| compound | symmetry | functional | result |
|---|---|---|---|
| CrMnCoGa | F-43m | r2SCAN | ωp 4.31 eV; rms Fermi velocity ⟨v_F²⟩^(1/2) 5.09 ×10⁵ m/s; product of electrical resistivity ρ and carrier mean free path λ 13.9 ×10⁻¹⁶ Ω m²; spin polarization P of the electric current 83 % |
| Zn2InTeO6 | C2/c | HSE06 | theoretical electronic band gap 0.90 eV |
| Sr2Cu3Al6 | P-62m | r2SCAN | resistivity × MFP, worst axis 33.2 ×10⁻¹⁶ Ω m² |
| CaTi2O5 | Cmcm | r2SCAN shifted to the HSE06 gap | direct absorption onset at α = 1 μm⁻¹ 4.77 eV; theoretical absorption onset relative to the band gap 0.08 eV; direct absorption onset at α = 10 μm⁻¹ 5.93 eV; 589 nm absorption coefficient due to k-conserving transitions 0.00 per μm; ideal solar cell efficiency η (thickness L = 0.5 μm, direct absorption) 0.0 % |
| LaY2Ag2Al7 | R-3m | r2SCAN | Ag 4d orbital occupancy per atom 9.7; barycentre of the filled part of the Ag 4d band referenced to the Fermi energy -5.76 eV; Al 3p orbital occupancy per atom 2.3; barycentre of the filled part of the Al 3p band referenced to the Fermi energy -3.12 eV |
| Zr4CuC2N | R-3m | r2SCAN | reflectance at 450 nm 44 %; reflectance at 550 nm 50 %; reflectance at 633 nm 48 %; reflectance at 650 nm 47 % |
| MnNp2Cl8 | C2/m | r2SCAN+U+rVV10 | theoretical electronic band gap 1.79 eV |
| Rb2Ni2UTe4 | P-1 | r2SCAN+rVV10 | CBM effective mass 2.40 m₀ |